compound; space group; system; theory; remark; result
VO2(R); -; (100) face, 9.1-Å-thick slab; DFT (PBE); -; "density of states within about 0.2 eV of the Fermi level 0.384 states/eV per atom; spin polarisation near the Fermi level 99.07 %; largest spin moment on one atom 1.337 μB"
BaSn; Cmcm, No. 63; -; WC; -; density of states within about 0.2 eV of the Fermi level 0.411 states/eV per atom
TaWN2; Imm2; (100) surface, 5.8 Å film; DFT (PBEsol); -; density of states within about 0.2 eV of the Fermi level 0.620 states/eV per atom
PdSbTe; P213; (001) surface, 10.0 Å film; DFT (PBE); -; density of states within about 0.2 eV of the Fermi level 0.426 states/eV per atom
LiBi (110); P4/mmm, No. 123; 9.4-Å-thick slab; DFT (PBE); doubtful; density of states within about 0.2 eV of the Fermi level 0.459 states/eV per atom
AuTlSe2 (100); I-4m2, No. 119; 3.7-Å-thick slab; r2SCAN+rVV10; -; density of states within about 0.2 eV of the Fermi level 1.040 states/eV per atom
Si2CGe; P3m1, No. 156; -; DFT (PBE); -; density of states within about 0.2 eV of the Fermi level 0.234 states/eV per atom
NiAg (11-20); P-6m2, No. 187; 5.4-Å-thick slab; DFT-LDA; doubtful; "density of states within about 0.2 eV of the Fermi level 1.369 states/eV per atom; largest spin moment on one atom 0.552 μB"
FeCoB2 (010); Pmc2_1, No. 26; 7.8-Å-thick slab; DFT (PBEsol); -; "density of states within about 0.2 eV of the Fermi level 0.778 states/eV per atom; spin polarisation near the Fermi level -36.09 %; largest spin moment on one atom 2.114 μB"
Co2ZrSi2; I4/mmm, No. 139; -; DFT (PBEsol); -; density of states within about 0.2 eV of the Fermi level 0.512 states/eV per atom
W3MoSi8 (010); Cmmm, No. 65; 7.9-Å-thick slab; vdW-DF-cx; -; density of states within about 0.2 eV of the Fermi level 0.533 states/eV per atom
TiZrNTe2; R3m; sheet, 2 layers; PBE+D3(BJ); -; density of states within about 0.2 eV of the Fermi level 0.408 states/eV per atom
HgSn3 (0001); P6_3/mmc, No. 194; 11.0-Å-thick slab; DFT (PBEsol); doubtful; density of states within about 0.2 eV of the Fermi level 0.453 states/eV per atom
ThCr2Si2-type BaRh2As2 (101); -; 3.8-Å-thick slab; DFT-LDA; -; density of states within about 0.2 eV of the Fermi level 1.173 states/eV per atom
C54 TiSi2 (001); Fddd, No. 70; 10.6-Å-thick slab; PW91; -; density of states within about 0.2 eV of the Fermi level 0.563 states/eV per atom
AgCoAl; I4mm, No. 107; -; DFT (PBE); -; "density of states within about 0.2 eV of the Fermi level 0.491 states/eV per atom; mean Fermi velocity 4.173 10⁵ m/s"
NbWS4; Cm, No. 8; sheet, N = 2 layers; DFT-LDA; -; density of states within about 0.2 eV of the Fermi level 0.448 states/eV per atom
CdSnS3; R3m, No. 160; sheet, N = 2 layers; PBE+D3(BJ); -; density of states within about 0.2 eV of the Fermi level 0.262 states/eV per atom
ZrNbC2 (11-20); R-3m, No. 166; 9.6-Å-thick slab; DFT (PBEsol); -; density of states within about 0.2 eV of the Fermi level 0.373 states/eV per atom
PtPdSi (100); I-4m2, No. 119; 6.0-Å-thick slab; DFT (PBEsol); doubtful; density of states within about 0.2 eV of the Fermi level 0.229 states/eV per atom
rock-salt TaC (110); -; 7.9-Å-thick slab; DFT-LDA; -; density of states within about 0.2 eV of the Fermi level 0.435 states/eV per atom
La2Al2I (11-20); P6_3/mmc, No. 194; 4.4-Å-thick slab; DFT (PBEsol); -; density of states within about 0.2 eV of the Fermi level 1.081 states/eV per atom
IrCo2Al (010); Immm, No. 71; 4.1-Å-thick slab; DFT (PBEsol); -; "density of states within about 0.2 eV of the Fermi level 1.082 states/eV per atom; spin polarisation near the Fermi level -33.22 %; largest spin moment on one atom 1.520 μB"
MnP-type NiGe (010); -; 8.6-Å-thick slab; DFT-LDA; -; density of states within about 0.2 eV of the Fermi level 0.512 states/eV per atom